Computed values

We ran DFT-HSE06 on tetragonal Ag2CuPSe4 [I-4, No. 82] and found that its E_f is -0.2 eV/atom.

We ran vdW-DF2 on monoclinic Ag4S5O [C2, No. 5] (remark: doubtful: it relaxed to a cell whose proportions differ from the given one's by over 8%) and found that its E_f is 0.0 eV/atom.

When tetragonal LaCo2GeP [I4mm, No. 107] is calculated with WC (remark: doubtful: it includes the strain energy of another functional's geometry), the E_f is -0.8 eV/atom.

When monoclinic MgThIBr5 [Cm, No. 8] is calculated with r2SCAN+D3(BJ), the E_f is -1.9 eV/atom.

When triclinic Rb2Sb2STe2Se [P1, No. 1] is calculated with AM05, the E_f is -0.6 eV/atom.

We ran r2SCAN+D3(BJ)-ATM+SOC on monoclinic Sr2Ca2Mg2P2BiSb [Cm, No. 8] and found that its E_f is -1.1 eV/atom.

We ran rMS-RPBEl on TaNb2Mo5 [I4/mmm] and found that its E_f is -0.1 eV/atom.

We ran DFT-r2SCAN on trigonal Be2Cd4SeTe5 [P3m1, No. 156] and found that its E_f is -0.5 eV/atom.